DFT results

| Formula | Space group | System | Theory | Remark | Result |
|---|---|---|---|---|---|
| amorphous phase of In-Ga-Zn-O with 4:2:3 cation stoichiometry | - | O atom (bonded to 2 In and 2 Zn; 3.04 Å from the defect) at interstitial H (charge +1; as a hydroxyl; nearest metals In at 2.6 Å, In at 2.7 Å, Zn at 2.9 Å, In at 3.2 Å and In at 3.3 Å) | LAK on r²SCAN geometries | such values missed their lab check; a learned potential made the glass; the sign means little, as η is near 1 | quadrupole coupling C_Q of ¹⁷O -1.40 MHz |
| amorphous InGaZnO<sub>4</sub> (a-InGaZnO<sub>4</sub>) | - | In atom (bonded to 5 O; 2.33 Å from the defect) at an O vacancy (charge +2; the missing O was bonded to 2 In, 1 Ga and 1 Zn; nearest metals In at 2.3 Å, In at 2.3 Å, Zn at 2.5 Å, Ga at 2.9 Å and Ga at 3.2 Å) | r2SCAN | such values missed their lab check, which had only other elements; a learned potential made the glass | quadrupole coupling C_Q of ¹¹⁵In 92 MHz; field-gradient asymmetry η 0.83 |
| amorphous In-Ga-Zn oxide (In:Ga:Zn = 3:1:2) | - | - | r2SCAN | a learned potential made the glass | share of linked metal-oxygen polyhedra that share a corner 78 %; share of linked metal-oxygen polyhedra that share an edge 22 %; share of linked metal-oxygen polyhedra that share a face 0 % |
| GaAs(110), with one OH on each top Ga and one H on each top As | - | etch step *Ga + *OH + HF(g) + H2O(g) → *Ga-F + H2O(g) + H2O(g) (HF turning OH into H2O, with H2O as the proton's relay), 1.35 nm² surface cell | RPBE//r²SCAN+rVV10 | not checked against measurements; a better way to the gas may need less; the surface is metastable, as it has a lower form | desorption energy of both gaseous products 0.60 eV |
| near-interface oxygen vacancy in a-HfO<sub>2</sub>/a-InGa<sub>3</sub>Zn<sub>2</sub>O<sub>8</sub> | - | 0.7 Å into the amorphous InGa3Zn2O8 from interface 1, total charge +2, reaction: H in the O vacancy + H on a nearby anion → the vacancy + H2 | HISS | one path at one site in one model; the H2 is bound to the site; the end is hardly a minimum; not checked against measurements | reverse barrier 0.03 eV |
| the gas-phase dissociation chd → C6H7 (SMILES [CH]1C=CC=CC1) + H | - | parent molecule: 1,3-cyclohexadiene | PBE0-D3(BJ)//ωB97X-D3(BJ) | not checked against measurements | bond dissociation energy at 0 K 2.96 eV |
| gaseous MoBr(CO)2 | - | name: bromodicarbonylmolybdenum | ωB97M-V//ωB97X-D3(BJ) | not checked against measurements | anion vertical detachment energy 2.78 eV |
| Si dangling bond (three O back bonds) near the SiO<sub>2</sub>/Si(001) interface (model 2) | - | 2.6 Å into the amorphous SiO2 from interface 1, total charge 0, reaction: Si-H + HCl → Si-Cl + H2 | HISS | one path at one site in one model; not checked against measurements | forward barrier 2.06 eV; reverse barrier 2.50 eV; reaction energy (final less initial state) -0.44 eV |
| non-crystalline Al<sub>2</sub>O<sub>3</sub> | - | reaction Al-O + H2O → Al-OH + H-O of one molecule with one Al-O bond, for cleavage of one 1.72 Å bond selected for a low transition-state energy, where the attacked Al has 4 O neighbors and the departing O has 3 Al neighbors, with angles of 127° and 148° to the bond at that O | PBE0-D3(BJ) on r²SCAN+rVV10 geometries | a learned potential made the glass; the attacked bond doesn't fully break; a higher saddle may lie on the way | calculated gap of the cell at Γ (at the transition state) 6.44 eV |
| C_i near the SiO<sub>2</sub>/4H-SiC(1-100) interface | - | 1.1 Å into the amorphous SiO2 from interface 1, bonded to 1 C + 1 O at charge +2, bonded to 1 O + 2 Si at charge -2 | r2SCAN | one site in one model; shallow levels aren't counted; includes a wider rearrangement of the stack; the defect moves or rebonds away from this site | stable charge with the Fermi level at the VBM of 4H-SiC 2 e; stable charge with the Fermi level at the CBM of 4H-SiC -1 e |
| IrYSi | Pnma, no. 62 | crystal structure from r2SCAN, cell edges b, a, c in order of increasing length | LAK + Boltzmann transport with a constant mean free path | the same calculation in r2SCAN missed its lab check; the mean Hall coefficient's sign depends on the scattering that is assumed | ordinary weak-field Hall coefficient at 295 K (negative if electron-like) (field along a) 2.91 ×10⁻¹⁰ m³/C; ordinary weak-field Hall coefficient at 295 K (negative if electron-like) (field along b) 0.903 ×10⁻¹⁰ m³/C; ordinary weak-field Hall coefficient at 295 K (negative if electron-like) (field along c) -8.05 ×10⁻¹⁰ m³/C; ordinary weak-field Hall coefficient at 295 K (negative if electron-like) (averaged over directions) -1.41 ×10⁻¹⁰ m³/C |
| bare Ru(0001) surface relative to amorphous HfO<sub>2</sub> with 6.7 OH nm⁻² | - | initial uptake of trichloro(cyclopentadienyl)hafnium after the inhibitor bis(dimethylamino)dimethylsilane (100 Pa; a layer with a one-molecule gap in each cell wherever it stays), precursor pressure of 10 Pa | transition-state theory on r²SCAN+rVV10 (no better than guessing on published processes) | this method missed its lab check on sticking probabilities; first steps on ideal surfaces, not a film's selectivity; one patch of a glass that a learned potential made; this approach missed its lab check on selectivity; uptake on HfO2 may be too high; uptake on Ru(0001) may be too high | log10 of the uptake rate on Ru(0001) over that on HfO2 (150 °C) 0.0; log10 of the uptake rate on Ru(0001) over that on HfO2 (250 °C) 0.1; log10 of the uptake rate on Ru(0001) over that on HfO2 (350 °C) 0.5 |
| HfZrO4 | Pc | C on O's site next to interstitial H, polar orthorhombic phase, Hf and Zr in alternate (001) planes, charge 0, spin 1/2, on the O site with 2 Hf and 1 Zr at a mean 2.11 Å, about C1 symmetry, nucleus: O with 2 Hf at 2.05 to 2.16 Å and 1 Zr at 2.15 Å, 2.83 Å from the atom with the most spin | HSE06 | this charge is never the stable one | principal ¹⁷O hyperfine value (smallest in size) -1.93 MHz; principal ¹⁷O hyperfine value (middle in size) -2.24 MHz; principal ¹⁷O hyperfine value (largest in size) -11.7 MHz; core-polarization part of the isotropic ¹⁷O hyperfine coupling 2.39 MHz |
| CF<sub>3</sub> + HCHO dissociation channel of the isolated OCH<sub>2</sub>CF<sub>3</sub> molecule | - | parent molecule: 2,2,2-trifluoroethoxyl radical | r²SCAN-D4//ωB97X-D3(BJ) | not checked against measurements | bond dissociation energy at 0 K 0.87 eV |
| anion dissociation (VO(NH<sub>2</sub>)⁻ → V(NH<sub>2</sub>)⁻ + O, gas phase) | - | - | ωB97M-V//ωB97X-D3(BJ) | not checked against measurements | dissociation energy at 0 K 6.72 eV |
| splitting of chemisorbed SiH<sub>2</sub>Cl<sub>2</sub> into adsorbed SiH<sub>2</sub>Cl and a chlorine adatom on Si-terminated CoSi<sub>2</sub>(111) | - | - | rev-vdW-DF2 | - | Si-Cl distance in the transition state (breaking bond) 2.27 Å; magnitude of the transition state's imaginary frequency (rigid slab) 148 cm-1; net Bader charge on the adsorbate in the transition state -0.22 e; zero-point correction to the forward barrier -0.04 eV |
| molybdenum cluster (n = 2) on a monolayer MoTe<sub>2</sub> support | - | most stable flat-lying geometry | r²SCAN+rVV10 | - | shortest Mo-Mo distance within the cluster 2.03 Å; shortest distance to a surface Te atom 2.89 Å; net Bader charge on the cluster 0.37 e; net Hirshfeld spin moment on the cluster 0.2 μB; adhesion energy against the free cluster frozen in this shape (positive if bound) 1.37 eV |
| zinc-blende AlP | F-43m | Na on Al's site, charge -2, no free-carrier scattering, 1e20 defects/cm³, 300 K, relaxation-time approximation | r²SCAN + T-matrix and Boltzmann transport | this method missed its lab check on dopants that give free carriers; the defect's scattering is probably a little low | phonon frequency (below which 50% of the heat is carried) 2.3 THz; phonon mean free path (below which 50% of the heat is carried) 130 nm |
| HCl on Si-H-terminated α-cristobalite SiO<sub>2</sub>(101) (4.9 Si-H per nm²) | - | not dissociated, surface concentration 0.61E14 cm-2 | r²SCAN+rVV10 | - | shortest hydrogen bond (Cl-H···O, from the adsorbate's H to the acceptor) 1.99 Å; largest change in Cl-H bond length on adsorption 0.014 Å |
| Br⁻ + WClBr<sub>3</sub> dissociation channel of isolated WClBr<sub>4</sub>⁻ | - | - | ωB97M-V//ωB97X-D3(BJ) | not checked against measurements; far from the other functionals | dissociation energy at 0 K 2.32 eV |
| Ge at the symmetric [1-210] tilt grain boundary with (10-11) boundary plane in hcp Ru | - | 0.66 nm² per solute atom | RPBE | the same calculation in r2SCAN missed its lab check | segregation energy from a substitutional site in bulk Ru (negative if bound) (most stable site) -0.64 eV |
| Ti2CN | I41/amd | Co on N's site, an ordered alloy | PBEsol on r²SCAN geometries | not checked against measurements | solution energy (against bulk Co and N2) 6.19 eV |
| Re<sub>2</sub>LaSi<sub>2</sub> | Imma, no. 74 | crystal structure from r²SCAN, cell edges a, b, c in order of increasing length | r²SCAN + SOC + Boltzmann transport with a constant mean free path | the same calculation in r2SCAN missed its lab check; a component's sign depends on the scattering that is assumed; so anisotropic that a polycrystal's value can lie far from the mean | ordinary weak-field Hall coefficient at 295 K (negative if electron-like) (field along a) 0.656 ×10⁻¹⁰ m³/C; ordinary weak-field Hall coefficient at 295 K (negative if electron-like) (field along b) 2.50 ×10⁻¹⁰ m³/C; ordinary weak-field Hall coefficient at 295 K (negative if electron-like) (field along c) -2.02 ×10⁻¹⁰ m³/C; ordinary weak-field Hall coefficient at 295 K (negative if electron-like) (averaged over directions) 0.379 ×10⁻¹⁰ m³/C |
| amorphous phase of In-Ga-Zn-O with 3:2:1 cation stoichiometry | - | In atom (neighbours O at 2.06, 2.10, 2.11, 2.14 and 2.24 Å; nearest metal Ga at 2.98 Å; 6.04 Å from the defect) at an O vacancy holding one H (charge 0; as H on metal; the missing O was bonded to 2 In, 1 Ga and 1 Zn; nearest metals Ga at 1.9 Å, In at 2.4 Å, Zn at 2.5 Å, In at 2.6 Å and In at 3.6 Å) | r2SCAN | not checked against measurements; a learned potential made the glass; it may ionize in a larger cell; this method's Ga and In couplings were 30 to 70% too small in two measured radicals; the isotropic part lacks core polarization; this form is never the stable one in HSE06 | isotropic ¹¹⁵In hyperfine coupling 51.1 MHz; principal ¹¹⁵In hyperfine value (smallest in size) 50.3 MHz; principal ¹¹⁵In hyperfine value (middle in size) 50.3 MHz; principal ¹¹⁵In hyperfine value (largest in size) 52.6 MHz |